Simulation summary

[r2SCAN+rVV10] Sr8CaP6 in R-3: effective mass of conduction electrons within the a–b plane = 0.49 m_e, c-axis electron effective mass = 0.44 m_e
[r2SCAN] Li3Zn2SbO6 in C2/m: electron effective mass at 5° from the normal to the ab plane = 0.51 m_e, me* perpendicular to that axis = 0.41 m_e
[r2SCAN] Li2Sc2ZrSe6 in No. 12: electron effective mass at 4° from the a axis = 0.47 m_e, conduction-band effective mass along b = 0.54 m_e, electron effective mass at 4° from the normal to the ab plane = 0.94 m_e
[r2SCAN] CsSb4F13 in No. 82: effective mass of conduction electrons within the a–b plane = 1.6 m_e, c-axis electron effective mass = 4.7 m_e
[r2SCAN] Rb2La2IrO7 in R-3c: effective mass of conduction electrons within the a–b plane = 7.1 m_e
[r2SCAN+U] monoclinic lutetium nickelate: conduction-band effective mass along b = 1.0 m_e, electron effective mass at 18° from the a axis = 1.8 m_e, electron effective mass at 18° from the normal to the ab plane = 2.1 m_e
[r2SCAN+rVV10] RbTl2VSe4 in No. 121: effective mass of conduction electrons within the a–b plane = 1.7 m_e, c-axis electron effective mass = 6.3 m_e
[r2SCAN+rVV10] C10H12INO6S in P1: conduction-band effective mass 11° off the bc-plane normal = 2.3 m_e, electron effective mass me* (7° off the b-axis) = 11 m_e
[r2SCAN+rVV10] Rb3AsSe4 in No. 62: conduction-band effective mass along b = 0.45 m_e, a-axis electron effective mass = 1.3 m_e, c-axis electron effective mass = 1.5 m_e
[r2SCAN+rVV10] Cs2U3S8 in No. 12: conduction-band effective mass along b = 0.38 m_e
[r2SCAN+rVV10] RbBiSe2 in No. 166: effective mass of conduction electrons within the a–b plane = 0.15 m_e, c-axis electron effective mass = 1.4 m_e
[r2SCAN+rVV10] K2CaCuBr5 in No. 36: a-axis electron effective mass = 0.28 m_e, c-axis electron effective mass = 0.36 m_e, conduction-band effective mass along b = 0.47 m_e
[r2SCAN+rVV10] RbPbYO3 in No. 11: a-axis electron effective mass = 0.84 m_e, conduction-band effective mass along b = 1.0 m_e, electron effective mass perpendicular to the ab plane = 13 m_e
[r2SCAN+U] TiTa3(PO4)6 in No. 1: effective mass mn* for electrons 11° away from [110] = 6.7 m_e, effective mass mn* for electrons 23° away from [101] = 6.8 m_e, effective mass mn* for electrons 20° away from [011] = 8.1 m_e
[r2SCAN+U] CrPO4 in Pnma: conduction-band effective mass along b = 8.7 m_e, c-axis electron effective mass = 8.9 m_e, a-axis electron effective mass = 10 m_e
[r2SCAN] SrSi(BO3)2 in No. 148: effective mass of conduction electrons within the a–b plane = 1.5 m_e, c-axis electron effective mass = 3.3 m_e